La2Ir4CuP3 [P-4m2, no. 115], point defect As_P (5-fold site), on 1 of 9 sublattice sites by PBEsol -> density of states within about 0.4 eV of the Fermi level 0.424 states/eV per atom
PtNiCu2 [I-4m2, no. 119] by MN15-L (remark: doubtful: the average over energy may be far from the value at the Fermi level itself, and can even change the other way) -> density of states within about 0.4 eV of the Fermi level 1.063 states/eV per atom
WTiSi2C4 [P3m1, no. 156] by PBEsol -> density of states within about 0.4 eV of the Fermi level 0.268 states/eV per atom
RuAg2Zn5 [C2/m, no. 12], point defect Cu_Zn (next to 4 Ru and 8 Zn), on 1 of 20 sublattice sites by PBEsol -> density of states within about 0.4 eV of the Fermi level 0.343 states/eV per atom